Simulation summary

| compound | symmetry | case | functional | calculated lowest direct band-gap energy E_dir [eV] |
|---|---|---|---|---|
| MgPb3S4(10-10) surface | R-3m | 5.8 Å film | HSE06 | 1.300 |